{"compound": "intermetallic SrAu6Ga4", "space_group": "P-6m2, No. 187", "system": "Cd(Ga) (9-fold site), 1 in 12", "method": "DFT-r2SCAN", "lattice parameter a [angstrom]": 7.467, "lattice parameter c [angstrom]": 4.362, "avg. dopant–NN distance (9 neighbors) [angstrom]": 2.871, "relative change in volume per atom [%]": 1.451}
{"compound": "CaLaAgSi3", "space_group": "Fmmm", "system": "Al substituting for Si (site 1 of 2), 1 in 12", "method": "DFT-r2SCAN", "lattice parameter a [angstrom]": 8.385, "lattice parameter b [angstrom]": 8.779, "lattice parameter c [angstrom]": 14.57, "avg. dopant–NN distance (3 neighbors) [angstrom]": 2.439, "relative change in volume per atom [%]": 1.177}
{"compound": "copper zinc germanide (Cu9Zn2Ge)", "space_group": "P4/mmm, No. 123", "method": "DFT-r2SCAN", "lattice parameter a [angstrom]": 3.661, "lattice parameter c [angstrom]": 10.79}
{"compound": "silver zinc manganese sulfide (AgZn2MnS4)", "space_group": "I-42m, No. 121", "system": "Ga(Zn), 1 in 8", "method": "DFT-r2SCAN", "lattice parameter a [angstrom]": 5.402, "lattice parameter c [angstrom]": 11.34, "avg. dopant–NN distance (4 neighbors) [angstrom]": 2.298, "relative change in volume per atom [%]": 0.598}
{"compound": "intermetallic Mg3Sc2Au2Zn", "space_group": "P-4m2, No. 115", "method": "DFT-r2SCAN", "lattice parameter a [angstrom]": 4.690, "lattice parameter c [angstrom]": 6.747}
{"compound": "ruthenium boride (Ru7B3)", "space_group": "P6_3mc, No. 186", "system": "P(B), 8.33% P", "method": "DFT-r2SCAN", "lattice parameter a [angstrom]": 7.505, "lattice parameter c [angstrom]": 4.730, "avg. dopant–NN distance (6 neighbors) [angstrom]": 2.266, "relative change in volume per atom [%]": 1.495}
{"compound": "V3TaNb2C6", "space_group": "P-1", "system": "W substituting for Nb, 1 in 4", "method": "DFT-r2SCAN", "lattice parameter a [angstrom]": 3.063, "lattice parameter b [angstrom]": 5.250, "lattice parameter c [angstrom]": 8.074, "avg. dopant–NN distance (6 neighbors) [angstrom]": 2.175, "relative change in volume per atom [%]": -0.633}
{"compound": "titanium chromium nitride (TiCrN)", "space_group": "P4/nmm, No. 129", "method": "DFT-PBEsol", "lattice parameter a [angstrom]": 2.940, "lattice parameter c [angstrom]": 7.019, "crystallographic density D_x [g/cm^3]": 6.234, "average distance from each atom to its closest neighbor [angstrom]": 1.986, "minimum atomic pair distance r_min [angstrom]": 1.940}
{"compound": "intermetallic Y3Ru3Ga8", "space_group": "C2/m, No. 12", "method": "DFT-r2SCAN", "lattice parameter a [angstrom]": 13.17, "lattice parameter b [angstrom]": 9.675, "lattice parameter c [angstrom]": 4.166}
{"compound": "intermetallic Ta2Ir2Au", "space_group": "P4/mbm, No. 127", "method": "DFT-r2SCAN", "lattice parameter a [angstrom]": 7.604, "lattice parameter c [angstrom]": 2.922}
{"compound": "Ti5Al11", "space_group": "P4mm", "system": "Zn substituting for Al (site 7 of 7), 1 in 22", "method": "DFT-r2SCAN", "lattice parameter a [angstrom]": 3.908, "lattice parameter c [angstrom]": 16.37, "avg. dopant–NN distance (12 neighbors) [angstrom]": 2.827, "relative change in volume per atom [%]": -0.243}
{"compound": "sodium yttrium indium selenide (Na2YInSe4)", "space_group": "P2/m, No. 10", "method": "DFT-HSE06", "lattice parameter a [angstrom]": 7.038, "lattice parameter b [angstrom]": 4.048, "lattice parameter c [angstrom]": 7.391, "crystallographic density D_x [g/cm^3]": 4.710, "average distance from each atom to its closest neighbor [angstrom]": 2.858, "mean separation ⟨d⟩ between indium and its 6 closest neighbors [angstrom]": 2.793}